hexagonal Au$_6$La$_2$Si$_3$ (P$\bar{6}$2m) by r2SCAN -> optical reflectivity R at 450 nm 44 %, optical reflectivity R at 550 nm 47 %, optical reflectivity R at 633 nm 51 %, optical reflectivity R at 650 nm 52 %